[DFT (r2SCAN)] Cu6SnO8 [No. 225], pressurized to 6 GPa: density of states within about 0.4 eV of the Fermi energy = 0.419 states/eV per atom
[vdW-DF-cx] Mg2AgO6I [No. 146], ordered R3 structure with 62% unlike-atom pairs: density of states within about 0.4 eV of the Fermi energy = 0.223 states/eV per atom
[rVV10] Ni3Nb2S8 [No. 164] (remark: not the ground state): density of states within about 0.4 eV of the Fermi energy = 0.621 states/eV per atom, spin polarization around the Fermi energy = 10.35 %, largest local magnetic moment (spin contribution) = 0.758 μ_B
[DFT (PBEsol)] Mn2CuAu3 [No. 65]: density of states within about 0.4 eV of the Fermi energy = 0.606 states/eV per atom, largest local magnetic moment (spin contribution) = 3.789 μ_B
[DFT (PBEsol)] Fe3Pd5 [No. 65], ferromagnetic configuration: density of states within about 0.4 eV of the Fermi energy = 0.841 states/eV per atom, spin polarization around the Fermi energy = -59.71 %, largest local magnetic moment (spin contribution) = 3.133 μ_B
[DFT (LDA)] Ga3B2SbN3As3 [No. 157], pressurized to 1.5 GPa: density of states within about 0.4 eV of the Fermi energy = 0.211 states/eV per atom
[DFT (LDA)] W4ReMo3Sn4 [Amm2]: density of states within about 0.4 eV of the Fermi energy = 0.438 states/eV per atom
[DFT (PBEsol)] VCo4Ga3 [No. 63]: density of states within about 0.4 eV of the Fermi energy = 0.747 states/eV per atom, spin polarization around the Fermi energy = 29.10 %, largest local magnetic moment (spin contribution) = 0.547 μ_B, ΔE relative to the I4/mmm configuration = 21.48 meV/atom
[hybrid DFT (HSE06)] Co3GeTe4 [No. 121], spin polarization neglected (remark: doubtful: it relaxed to a cell whose proportions differ from the given one's by over 8%): density of states within about 0.4 eV of the Fermi energy = 0.706 states/eV per atom
[DFT (PBEsol)] ordered Hf0.5Zr0.5WCN [No. 12], lattice parameters set to HfZrTi2C2N2 values: density of states within about 0.4 eV of the Fermi energy = 0.417 states/eV per atom
[SCAN] TaSi6CGe6 [No. 8]: density of states within about 0.4 eV of the Fermi energy = 0.287 states/eV per atom
[HSEsol] Ta3O8 [No. 51]: density of states within about 0.4 eV of the Fermi energy = 0.307 states/eV per atom
[DFT (PBEsol)] Ca2TaO3 [C2/m] (remark: doubtful: it relaxed to a cell whose proportions differ from the given one's by over 8%): density of states within about 0.4 eV of the Fermi energy = 0.356 states/eV per atom
[r2SCAN+rVV10] Zr3TaSe8 [P2/m]: density of states within about 0.4 eV of the Fermi energy = 0.289 states/eV per atom
[WC] Ag2PdAu9 [C2/m]: density of states within about 0.4 eV of the Fermi energy = 0.311 states/eV per atom
[r2SCAN+D3(BJ)] ordered PtS1.25Te0.75 [No. 6]: density of states within about 0.4 eV of the Fermi energy = 0.239 states/eV per atom
[rVV10] Ti3VS6Se2 [P3m1]: density of states within about 0.4 eV of the Fermi energy = 0.513 states/eV per atom, spin polarization around the Fermi energy = -7.47 %, largest local magnetic moment (spin contribution) = 0.890 μ_B
[BEEF-vdW] Ti6P3Se4S2 [No. 12]: density of states within about 0.4 eV of the Fermi energy = 0.411 states/eV per atom
[SCAN] Ti8C2N3 [C2/m], +1.5% biaxial strain in the (001) plane: density of states within about 0.4 eV of the Fermi energy = 0.521 states/eV per atom
[AM05] PdSe2 [Pa-3], at 2 GPa: density of states within about 0.4 eV of the Fermi energy = 0.556 states/eV per atom
[hybrid DFT (HSE06)] CaLa3Pt2Si2 [No. 6]: density of states within about 0.4 eV of the Fermi energy = 0.568 states/eV per atom
[DFT (PBEsol)] Ag12In3Bi [No. 229], uniaxially strained by -3.6% along [001] (remark: doubtful: the k-mesh, or the interpolation on it, may be too coarse): density of states within about 0.4 eV of the Fermi energy = 0.298 states/eV per atom
[DFT (PBEsol)] Ni2GeSe4 [No. 227]: density of states within about 0.4 eV of the Fermi energy = 0.632 states/eV per atom
[hybrid DFT (HSE06)] ScPdSb2 [No. 129]: density of states within about 0.4 eV of the Fermi energy = 0.463 states/eV per atom
[DFT (PBEsol)] FePd2PtNi4 [No. 6] (remark: doubtful: it relaxed to a cell whose proportions differ from the given one's by over 8%): density of states within about 0.4 eV of the Fermi energy = 1.173 states/eV per atom, spin polarization around the Fermi energy = -46.91 %, largest local magnetic moment (spin contribution) = 3.082 μ_B, ΔE relative to the Pmmm configuration = 3.337 meV/atom
[N12] germanium antimonide [No. 53]: density of states within about 0.4 eV of the Fermi energy = 0.444 states/eV per atom
[rev-vdW-DF2] V3ZrS3Se5 [Cm], on the lattice of Hf3ZrS3Se5: density of states within about 0.4 eV of the Fermi energy = 0.681 states/eV per atom, spin polarization around the Fermi energy = 80.90 %, largest local magnetic moment (spin contribution) = 1.316 μ_B
[WC] SnTe2 [Fd-3m]: density of states within about 0.4 eV of the Fermi energy = 0.675 states/eV per atom
[DFT (PBEsol)] LuCu2O4 [No. 88], uniaxially strained by -2% along [001]: density of states within about 0.4 eV of the Fermi energy = 0.396 states/eV per atom, spin polarization around the Fermi energy = 27.24 %, largest local magnetic moment (spin contribution) = 0.234 μ_B, E_strained − E_unstrained = 4.270 meV/atom, σ (uniaxial, tension positive) = -6.464 GPa
[BEEF-vdW] In4Sn4Bi3Sb [P-43m] (remark: doubtful): density of states within about 0.4 eV of the Fermi energy = 0.306 states/eV per atom
[BEEF-vdW] MnFePtCo [No. 44], uniaxially strained by -1.2% along [100]: density of states within about 0.4 eV of the Fermi energy = 1.259 states/eV per atom, largest local magnetic moment (spin contribution) = 2.711 μ_B
[DFT (PBEsol)] Mn2FePtNi4Pd4 [No. 1]: density of states within about 0.4 eV of the Fermi energy = 0.836 states/eV per atom, spin polarization around the Fermi energy = -13.65 %, largest local magnetic moment (spin contribution) = 3.628 μ_B